Computed values

With r²SCAN, we obtain for In$_2$GaP$_2$As in #156 (on the lattice of In2GaP2Sb) a c$_{33}$ of 106.2 GPa, a c$_{44}$ of 31.57 GPa, a Poisson's ratio (Voigt–Reuss–Hill average) of 0.211, an aggregate compressional wave velocity V$_P$ of 4.610 km/s, an isotropic aggregate V$_S$ of 2.790 km/s and a θ$_D$^el of 307.0 K.
Calculations on LaMgBiSb in P4/nmm with GGA-PBE yield a c$_{33}$ of 69.54 GPa and a c$_{44}$ of 26.71 GPa.
With GGA-PBEsol, we obtain for GaB$_3$As$_4$ in #156 a c$_{33}$ of 295.2 GPa, a c$_{44}$ of 70.80 GPa, a Poisson's ratio (Voigt–Reuss–Hill average) of 0.218, an empirically predicted hardness H$_V$ of 11.77 GPa, an aggregate compressional wave velocity V$_P$ of 6.339 km/s and an isotropic aggregate V$_S$ of 3.808 km/s.
Calculations on NbSiC2 in P3m1 with GGA-PBE yield a c$_{33}$ of 373.6 GPa and a c$_{44}$ of 39.07 GPa.